Calculated properties

Crystal, Space group, System, Functional, Mg off-centering distance d_off [Å]
alpha-aluminum oxide, "R-3c, rhombohedral", "Mg_Al defect, net charge -1 e", r²SCAN, 0.06
wurtzite zinc(II) oxide, -, "Mg_Zn defect, charge state q = 0", r²SCAN, 0.01